DFT results

Ru [P6<sub>3</sub>/mmc, No. 194], exchange of a solute Ti atom with a neighboring Ru vacancy, 2.64 Å jump with fractional vector 0.33, 0.67, 0.5
functional: RPBE + a wind-force scattering model
remark: the same calculation in r2SCAN missed its lab check; its sign is often wrong in transition metals
electromigration wind-force coefficient K, Z*<sub>wind</sub> × ρ, with j parallel to the jump vector (negative = force in the direction of electron flow): 83 μΩ cm

Ta [Im-3m], jump of one solute W atom into a neighboring Ta vacancy, 2.86 Å jump with fractional vector 0.5, 0.5, 0.5
functional: RPBE + a wind-force scattering model
remark: the same calculation in r2SCAN missed its lab check; its sign is often wrong in transition metals
electromigration wind-force coefficient K, Z*<sub>wind</sub> × ρ, with j parallel to the jump vector (negative = force in the direction of electron flow): 115 μΩ cm

Nb [Im-3m], jump of one solute Sn atom into a neighboring Nb vacancy, 2.86 Å jump with fractional vector 0.5, 0.5, 0.5
functional: r2SCAN + a wind-force scattering model
remark: this method missed its lab check; its sign is often wrong in transition metals
electromigration wind-force coefficient K, Z*<sub>wind</sub> × ρ, with j parallel to the jump vector (negative = force in the direction of electron flow): 82 μΩ cm

HfAl [Cmcm, No. 63], exchange of a host Hf atom with a neighboring Hf vacancy, 3.25 Å jump with fractional vector 1, 0, 0
functional: PBEsol + a wind-force scattering model
remark: the same calculation in r2SCAN missed its lab check; its sign is often wrong in transition metals
electromigration wind-force coefficient K, Z*<sub>wind</sub> × ρ, with j parallel to the jump vector (negative = force in the direction of electron flow): 98 μΩ cm

Ag [Fm-3m], jump of one solute Cr atom into a neighboring Ag vacancy, 2.9 Å jump with fractional vector 0, 0.5, 0.5
functional: RPBE + a wind-force scattering model
remark: the same calculation in r2SCAN missed its lab check
electromigration wind-force coefficient K, Z*<sub>wind</sub> × ρ, with j parallel to the jump vector (negative = force in the direction of electron flow): -113 μΩ cm

Au [Fm-3m], jump of one solute Ga atom into a neighboring Au vacancy, 2.92 Å jump with fractional vector 0, 0.5, 0.5
functional: PBEsol + a wind-force scattering model
remark: the same calculation in r2SCAN missed its lab check
electromigration wind-force coefficient K, Z*<sub>wind</sub> × ρ, with j parallel to the jump vector (negative = force in the direction of electron flow): -182 μΩ cm

Ni<sub>3</sub>Si [Pm-3m, No. 221], exchange of a host Si atom with a neighboring Si vacancy, 3.46 Å jump with fractional vector 1, 0, 0
functional: r2SCAN + a wind-force scattering model
remark: this method missed its lab check; may be far off, as the crystal has few carriers; not relaxed in its magnetic state; the calculated sign isn't robust; its sign is often wrong in transition metals
electromigration wind-force coefficient K, Z*<sub>wind</sub> × ρ, with j parallel to the jump vector (negative = force in the direction of electron flow): -11 μΩ cm

Al8Mo3 [C2/m], jump of one host Mo atom into a neighboring Mo vacancy, 3.63 Å jump with fractional vector 0, -1, 0, from the 4i Mo site to an equivalent one, cell with β = 101°
functional: RPBE + a wind-force scattering model
remark: the same calculation in r2SCAN missed its lab check; the scattering model may not suit this case; may be far off, as the crystal has few carriers; the calculated sign isn't robust; its sign is often wrong in transition metals
electromigration wind-force coefficient K, Z*<sub>wind</sub> × ρ, with j parallel to the jump vector (negative = force in the direction of electron flow): 383 μΩ cm

WSi2 [I4/mmm], jump of one host W atom into a neighboring W vacancy, 3.21 Å jump with fractional vector 0, -1, 0
functional: PBEsol + a wind-force scattering model
remark: the same calculation in r2SCAN missed its lab check; the scattering model may not suit this case; its sign is often wrong in transition metals
electromigration wind-force coefficient K, Z*<sub>wind</sub> × ρ, with j parallel to the jump vector (negative = force in the direction of electron flow): -2629 μΩ cm

CaSi [Cmcm, No. 63], exchange of a host Ca atom with a neighboring Ca vacancy, 3.55 Å jump with fractional vector 0, 0.28, -0.5
functional: PBEsol + a wind-force scattering model
remark: the same calculation in r2SCAN missed its lab check; the calculated sign isn't robust
electromigration wind-force coefficient K, Z*<sub>wind</sub> × ρ, with j parallel to the jump vector (negative = force in the direction of electron flow): 16 μΩ cm

Mo [Im-3m], jump of one solute In atom into a neighboring Mo vacancy, 2.73 Å jump with fractional vector 0.5, 0.5, 0.5
functional: RPBE + a wind-force scattering model
remark: the same calculation in r2SCAN missed its lab check; its sign is often wrong in transition metals
electromigration wind-force coefficient K, Z*<sub>wind</sub> × ρ, with j parallel to the jump vector (negative = force in the direction of electron flow): 33 μΩ cm

Cu [Fm-3m, No. 225], exchange of a solute Ti atom with a neighboring Cu vacancy, 2.53 Å jump with fractional vector 0, 0.5, 0.5
functional: LAK + a wind-force scattering model
remark: the same calculation in r2SCAN missed its lab check
electromigration wind-force coefficient K, Z*<sub>wind</sub> × ρ, with j parallel to the jump vector (negative = force in the direction of electron flow): -323 μΩ cm

Ir [Fm-3m, No. 225], exchange of a solute Nb atom with a neighboring Ir vacancy, 2.72 Å jump with fractional vector 0, 0.5, 0.5
functional: RPBE + a wind-force scattering model
remark: the same calculation in r2SCAN missed its lab check; its sign is often wrong in transition metals
electromigration wind-force coefficient K, Z*<sub>wind</sub> × ρ, with j parallel to the jump vector (negative = force in the direction of electron flow): 135 μΩ cm

HfSi [Pnma, No. 62], exchange of a host Hf atom with a neighboring Hf vacancy, 3.38 Å jump with fractional vector 0.15, 0.5, 0.5
functional: LAK + a wind-force scattering model
remark: the same calculation in r2SCAN missed its lab check; its sign is often wrong in transition metals
electromigration wind-force coefficient K, Z*<sub>wind</sub> × ρ, with j parallel to the jump vector (negative = force in the direction of electron flow): -115 μΩ cm

TiSi<sub>2</sub> [Fddd, No. 70], exchange of a host Si atom with a neighboring Si vacancy, 2.52 Å jump with fractional vector 0.25, 0.07, 0.25, with a the shortest axis and c the longest
functional: r2SCAN + a wind-force scattering model
remark: this method missed its lab check; its sign is often wrong in transition metals
electromigration wind-force coefficient K, Z*<sub>wind</sub> × ρ, with j parallel to the jump vector (negative = force in the direction of electron flow): -40 μΩ cm
K (= Z<sub>wind</sub>·ρ, j ∥ a, negative along the electron flow): -353 μΩ cm
electromigration wind coefficient K, ρ × Z*<sub>wind</sub>, with j ∥ c (negative = force in the direction of electron flow): 76 μΩ cm

Al<sub>3</sub>Hf [I4/mmm, No. 139], exchange of a host Al atom with a neighboring Al vacancy, 2.77 Å jump with fractional vector -0.5, -0.5, 0, from the 4d Al site to an equivalent one, D022 structure
functional: PBEsol + a wind-force scattering model
remark: the same calculation in r2SCAN missed its lab check; the scattering model may not suit this case; its sign is often wrong in transition metals
electromigration wind-force coefficient K, Z*<sub>wind</sub> × ρ, with j parallel to the jump vector (negative = force in the direction of electron flow): -75 μΩ cm